With PBEsol at r2SCAN's lattice, we obtain for the (F<sub>i</sub>–H<sub>i</sub>) defect complex in m-HfO<sub>2</sub> (charge +1, C1 symmetry, local vibrational mode: the 3rd highest of 3, a bend or wag of H across its bond to O) (remark: may lie within the host's longitudinal optical band) a vibrational frequency in the harmonic approximation of 832 cm-1.
Calculations on the band of the bend of SiH bonded to three Si (6 modes per cell) at the reacting site after the step SiH2Cl2(g) → SiHCl2* + H* (at two neighbouring top atoms (bare Si and bare Si)) on otherwise H-passivated (111) surface of Si (supercell cross-section 1.2 nm²) with rev-vdW-DF2 (remark: the product may have lower forms) yield a harmonic freq. (intensity-weighted avg.) of 605 cm-1.
Calculations on the band of the Si-O stretch of OH bonded to Hf and Si (mixed with the motion of the slab's own bonds; one mode per cell) at the reacting site before the step O-HfCl3* + N2H4 → O-HfCl2(NHNH2)* + HCl (earlier: HfCl4 binds at O-H and loses Cl as HCl) on α-cristobalite SiO<sub>2</sub>(101) slab bearing 4.9 single silanols (≡Si-OH) per square nanometer of surface (supercell cross-section 1.6 nm²) with rev-vdW-DF2 (remark: such values missed their lab check in r2SCAN+rVV10; less sure, as it couples to atoms that were held) yield a vibrational frequency in the harmonic approximation of 801 cm-1.
Calculations on the band of the antisymmetric Mo-F stretch of F bonded to Mo (mixed with the torsion of NH2 bonded to Si; the lower in wavenumber of 2 such; one mode per cell) at the reacting site after the step N-MoF5* + NH3 → N-MoF4(NH2)* + HF (earlier: MoF6 binds at N-H and loses F as HF; one surface proton had also moved) on β-Si<sub>3</sub>N<sub>4</sub>(0001) with NH<sub>2</sub> and NH coverages of 6.0 and 6.0 nm⁻² (supercell cross-section 1.5 nm²) with PBEsol (remark: such values missed their lab check in r2SCAN+rVV10; the product may have lower forms; less sure, as it couples to atoms that were held) yield a vibrational frequency in the harmonic approximation of 464 cm-1.